## amorphous GaZnO_x (Ga/Zn = 5/1), O atom (bonded to 2 Ga and 1 Zn; 3.09 Å from the defect) at an O vacancy holding one H (charge +1; as H on metal; the missing O was bonded to 3 Ga; nearest metals Ga at 2.0 Å, Ga at 2.4 Å, Ga at 2.5 Å, Ga at 3.1 Å and Zn at 3.5 Å)
r²SCAN results
remark: not checked against measurements; a learned potential made the glass; without the cell's charged background, about 0.2 eV higher per unit of positive charge; with the core hole its sign may differ
initial-state oxygen 1s core-electron binding energy minus its mean value in the film without defects: -0.10 eV
initial-state contribution to the O 1s binding energy shift, referenced to the same atom with no defect present: 0.10 eV

## tetragonal La$_{2}$MgCu$_{2}$ (P4/mbm), r2SCAN structure
r²SCAN results
ballistic-limit conductance per cross-sectional area, current crossing the (001) plane: 0.468 ×10¹⁵ S/m²
ballistic-limit conductance per cross-sectional area, current crossing the (100) plane: 0.460 ×10¹⁵ S/m²
ballistic-limit conductance per cross-sectional area, current crossing the (110) plane: 0.446 ×10¹⁵ S/m²
ballistic-limit conductance per cross-sectional area, current crossing the (101) plane: 0.476 ×10¹⁵ S/m²
ballistic-limit conductance per cross-sectional area, current crossing the (111) plane: 0.475 ×10¹⁵ S/m²

## hydroxylated wurtzite ZnO(0001) (5.6 bridging OH/nm²), surface Zn atom (bonded to 4 O; 1.3 Å below the adsorbate-free surface's top heavy atom; one of 2 alike) beside reacted acetylacetone (enol) (split into C5H7O2 (on Zn) and H (on O)), coverage 0.92 per nm²
r2SCAN ΔSCF on r2SCAN+rVV10 geometries results
remark: the slab has an unscreened polarization field; the slab's own field lowers the top's lines by roughly 0.2 eV against the substrate's; its calibration, in a metal, may not carry over; other products may be lower
Zn 2p3/2 core-electron binding energy (CEBE) from the adsorbate-free substrate's vacuum level on a scale anchored to one measured line: 1024.52 eV

## H-adsorbed InP(110) (θ = 2.7 H/nm², initially adsorbate-free surface), removal of one surface atom as InH(g), 1.47 nm² cell
r2SCAN+rVV10 results
remark: not checked against measurements; an upper bound
ΔE$_{rem}$ (minimum over sites found, any ligands supplied by the surface): 4.06 eV

## amorphous SiO$_{2}$ surface bearing 4.1 OH groups per nm², reaction O-H* + Ru(EtCp)(dmpd) → O-Ru(EtCp)* + Hdmpd (Ru(EtCp)(dmpd) = (2,4-dimethylpentadienyl)(ethylcyclopentadienyl)ruthenium), 1.45 nm² cell
rev-vdW-DF2//r2SCAN+rVV10 results
remark: r2SCAN+rVV10 missed its lab check on barriers; an approximate top, which may be no true saddle; one patch of a glass that a learned potential made; the slab has a lower form
E$_{a}$ from the adsorbed state: 0.62 eV
TS energy relative to separated reactants: -0.50 eV

## clean amorphous InGaZnO$_{4}$, N atom (bonded to 2 C and Hf, and to In of the surface) of intact adsorbed Hf(NMe2)4, coverage 0.86 per nm²
r2SCAN+rVV10 results
remark: one small patch, and a learned potential made the glass; partly dissociated, with a bond stretched by over 18%
length of the shortest nitrogen–carbon bond: 1.47 Å
distance from N to its farthest bonded C neighbor: 1.48 Å
N-Hf bond distance: 2.41 Å
bond length between adsorbate N and surface In: 2.20 Å
height above the topmost non-hydrogen atom of the adsorbate-free surface: 0.7 Å

## phosphosilicate glass (PSG) with P:Si = 1:8 (Si$_{32}$P$_{4}$O$_{74}$ model), one Xe atom
PBE0-D3(BJ) on r2SCAN+rVV10 geometries results
remark: not checked against measurements; the glass is a bond-switching model; in some cells the gas only turns or shifts at the saddle, or counted from a lower form of the glass
median permeation barrier over 5 cells (highest point on the lowest-barrier path through the glass, relative to the free gas): 2.23 eV
activation energy for diffusion, from the most stable site to the top of the easiest path through the glass (median of 5 cells): 2.32 eV

## free-standing rutile (P42/mnm) GeO$_{2}$(101) slab with 6 cation layers, 2×1 cell, with 2 H2O taken up on each face per 46 Å² cell
r2SCAN+rVV10 results
remark: not checked against measurements; sensitive to the arrangement of H; the k-mesh can miss a band edge
electron affinity E$_{vac}$ − E$_{C}$ (bulk E$_{C}$, avg. of both faces): 4.82 eV

## gas-phase reaction BH2F → BH + HF
PBE0-D3(BJ) results
remark: not checked against measurements
ΔH(298 K) of reaction: 505.1 kJ/mol
entropy of reaction at 298 K and 1 bar: 123 J/(mol K)

## an O vacancy in amorphous In-Ga-Zn oxide (In:Ga:Zn = 1:2:1)
HSE06 (relaxed in HSE06) results
remark: a learned potential made the glass; not checked against measurements
σ(E$_{m}$,min) over sites, single vacancy hop, q = +2: 0.38 eV

## clean Si(001)-2×1, strained by +1.5% in its plane, reaction In (second layer) + Si (top layer) → In (top layer) + Si (second layer) (direct exchange between the top two layers; the two bonded atoms swap places directly, with no adatom or vacancy to help), 2.44 nm² cell
RPBE//r2SCAN+rVV10 results
remark: not checked against measurements
activation energy: 0.87 eV
reverse activation energy: 1.45 eV

## hydroxylated monoclinic HfO$_{2}$($\bar{1}$11) surface with terminal and bridging OH densities of 2.3 and 2.3 nm⁻², respectively, reaction O-H* + Ir(acac)3 → O-Ir(acac)2* + Hacac (first ligand exchange), 1.31 nm² cell
RPBE//r2SCAN+rVV10 results
remark: r2SCAN+rVV10 missed its lab check on barriers; a structure isn't fully relaxed; crowded by its periodic images
transition state energy with respect to the isolated reactants: 2.63 eV

## hexafluoroacetylacetone (enol) adsorbed on hydroxylated α-Al2O3(0001), with 15.3 bridging OH per nm², coverage 0.73 per nm², reacted: split into C5HO2F6 (unbound) and H (on O), 1 O-H bond opened
RPBE-D3//r2SCAN+rVV10 results
remark: not checked against measurements; other products may be lower
adsorption energy with surface reaction, referenced to the gas-phase molecule (exothermic negative): -1.15 eV

## hydroxylated m-ZrO$_{2}$($\bar{1}$11), bridging OH coverage 4.5 nm⁻², reaction O-H* + MoO2Cl2 → O-MoO2Cl* + HCl at a full inhibitor layer of butanal (bound by butanal + H* → C4H9O*; 3.0 per nm²), less one molecule per cell,, 1.33 nm² cell
rev-vdW-DF2//r2SCAN+rVV10 results
remark: not checked against measurements; from a constrained structure, not a true saddle; the products lie above the transition state
TS energy relative to separated reactants: -1.07 eV
transition-state energy difference between the inhibited and uninhibited surfaces (inhibited − uninhibited, each at its best site): 0.64 eV

## one H sitting in an O vacancy of amorphous In-Zn oxide having In:Zn = 1:3, mean over sites
HSE06 results
remark: a learned potential made the glass; not checked against measurements
energy change per H on filling the vacancy from H$_{2}$ gas (negative if energy is released), charge state 0 when empty and +1 when filled, E$_{F}$ = E$_{C}$: -0.62 eV
energy change per H on filling the vacancy from H$_{2}$ gas (negative if energy is released), charge state +2 when empty and +1 when filled, E$_{F}$ = E$_{C}$: -0.33 eV

## clean Mo(110), reaction [C5H14NSi]* + Mo(MeCp)(CO)2(NO) → MeCp* + [C5H14NSi]Mo(CO)2(NO)* (Mo(MeCp)(CO)2(NO) = dicarbonyl(methylcyclopentadienyl)(nitrosyl)molybdenum) at a full inhibitor layer of (dimethylamino)trimethylsilane (bound by SiMe3(NMe2) → SiC5H14N* + ½ H2; 2.0 per nm²), 1.54 nm² cell, gas at 10 Pa
transition-state theory on rev-vdW-DF2//r2SCAN+rVV10 results
remark: not checked against measurements; from a constrained structure, not a true saddle; the product can fall back, so it assumes a further step that takes 1 s; with estimated vibrations
log10 of net reaction events per site per second at 150 °C, disregarding competing reactions: -30.5
log10 of net reaction events per site per second at 250 °C, disregarding competing reactions: -28.1
log10 of net reaction events per site per second at 350 °C, disregarding competing reactions: -26.4